Simulation summary

formula  space group  functional  hole effective mass mh* harmonically averaged over directions [m0]
monoclinic Ga3In3AsP5  Cm, #8  DFT-PBE  0.144